DFT results

PBEsol on HSE06 geometries gives the Ge–vacancy complex (GeSi–VC) in 4H-carborundum (P63mc, no. 186) (4H polytype, charge -1, spin 1/2, on the hexagonal site of C and the hexagonal site of Si, about C1 symmetry) a net spin on all the C atoms of 0.33 electrons, a net spin on all the Ge atoms of 0.07 electrons and a net spin on all the Si atoms of 0.60 electrons.